[DFT (PBE)] WSSe, free-standing 2D crystal (remark: doubtful): electron affinity = 4.10 eV
[PBEsol+U] SnGeRhVTe6, sheet: net moment = 0.20 μB/atom
[HSE06@PBE] trigonal YGe₂SbTe₅ (P3m1, #156), +0.75% (0001) biaxial strain: calculated smallest direct gap = 0.803 eV
[EAM (force field)] monoclinic AgCuAl₂ (P2/m, #10), +2.4% (001) biaxial strain, out-of-plane dimension fixed (remark: doubtful: it relaxed to a cell whose proportions differ from the given one's by over 8%; without LO-TO splitting): top optical phonon = 292 cm-1
[DFT (PBE)] Ge (Pm-3m), at 10 GPa: lattice constant a = 2.609 Å, density = 6.795 g/cm³, mean distance to the nearest neighbour = 2.609 Å, mean distance from the Ge site to its 6 nearest neighbours = 2.609 Å; vs lab value: Ge (phase not stated) at ambient pressure: density 5.33 g/cm³ (77 K)
[TPSS] Ga3AlIn2N6 (P31m): mean electron mass = 0.13 m_e
[DFT (PBE)] La2Y2N3F3 (Pm), +1.6% uniaxial strain along [001], other dimensions held: mean distance to the nearest neighbour = 2.340 Å, shortest distance from F to its first shell of neighbours = 2.303 Å, longest distance from F to its first shell of neighbours = 3.140 Å
[PBE+D3] monoclinic Sn₂GeSb (Cm, #8): energy of formation = 0.08 eV/atom